LC-ωPBE-D3(BJ)/SMD//B3LYP-D4 predicts that SiF₃–OSiH₃ + H2O (aqueous Si–O cleavage, SiO₂ cluster model) (pure water, 4 explicit water molecules added, via the associative pathway) (remark: this method missed its lab check) has a Gibbs free energy of activation ΔG‡ at 25 °C for the greatest climb from the reactants or any previously reached minimum of 38.3 kJ mol⁻¹ and a log10 of the pseudo-first-order Eyring rate constant per bond in s⁻¹ at 25 °C in pure water of 6.1.